Compound  System  Functional  Remark  Trap energy E_T − E_V for the +1/0 transition, with respect to the In₀.₅Ga₀.₅As valence band [eV]
As dangling bond (backed by two Ga and one In) with O in place of the As near the interface of Al2O3 on In0.5Ga0.5As(110)  In₀.₅Ga₀.₅As side, 0.6 Å from interface 1, i.e. the upper (110) face of In₀.₅Ga₀.₅As meeting Al₂O₃  HISS  one site in one model; one charge is only metastable; the same calculation in HSE06 missed its lab check  -0.56